Computed values

[PBEsol] In2GaAs3 in Imm2: volume = 26 Å³/atom
[PBE+D3(BJ)] Al3InSb2Bi2 in Fmm2: mean distance from Al to its 12 nearest neighbours = 3.415 Å